Calculations on intact adsorbed Si(nPr)(OMe)3 on dehydrated amorphous SiO$_2$ surface exposing strained silicon atoms and bearing 1.4 free OH groups per square nanometer (θ = 0.69 nm⁻²) with r2SCAN on r2SCAN+rVV10 geometries (remark: one small patch, and a learned potential made the glass; the surface is metastable, as it has a lower form) yield a shift of the vacuum level by the adsorbate (relative to the adsorbate-free surface) of -1.24 eV.